r2SCAN+rVV10 gives SrPdAs2 (space group Pmmm) a volume of 24.0 Å3/atom.
r2SCAN+rVV10 gives Mg3W4Se8Br6 (space group P312, trigonal) a volume of 24.2 Å3/atom.
r²SCAN gives BaAuSi (space group Immm) a volume of 27.6 Å3/atom.
r2SCAN+rVV10 gives LuNiAs (space group F-43m, cubic) a volume of 17.4 Å3/atom.
r²SCAN predicts that Y3Ni4In13 (space group Pm-3n, cubic) has a volume of 21.4 Å3/atom.
r²SCAN gives Li3TiS3Br (space group R3m) a volume of 17.2 Å3/atom.
r2SCAN+U predicts that KNaNiO3 (space group C2/c, monoclinic) (nonmagnetic calculation) has a volume of 12.7 Å3/atom.
r2SCAN+rVV10 predicts that K2Be2O3 (space group I213, cubic) has a volume of 15.0 Å3/atom.